DFT results

CuTaF6 [I4/m] / derived from the RPA on formation and cohesion (on r2SCAN's orbitals) / formation energy per F atom by the RPA: -3.66 eV